First-principles data

Crystal	Symmetry	System	Theory	Remark	Largest eigenvalue of κ_lat (r2SCAN+U, phonon BTE, T = 100 K) [W m-1 K-1]	Average lattice thermal conductivity of the isotopically pure crystal at 100 K (BTE, r2SCAN+U) [W m-1 K-1]	r2SCAN+U phonon thermal conductivity in the a direction at 100 K from Boltzmann transport theory [W m-1 K-1]	b-axis lattice thermal conductivity κl at T = 100 K from Boltzmann transport theory at the r²SCAN+U level [W m-1 K-1]	c-axis lattice thermal conductivity at 100 K from the Boltzmann transport equation with r2SCAN+U [W m-1 K-1]
K2CoV2O7 (potassium cobalt vanadium oxide)	P-42_1m	temperature: 100	r2SCAN+U	without scattering by spins	3.01	2.55	3.01	3.01	1.60